| crystal | symmetry | system | theory | work function [eV] |
|---|---|---|---|---|
| CoCaSi | P4/nmm | (1 0 0) face, 17.4 Å thin film | DFT-LDA | 3.49 |
| LaNbMnGe2 | I-4m2 | (100) surface, 8.1 Å film | BEEF-vdW | 3.93 |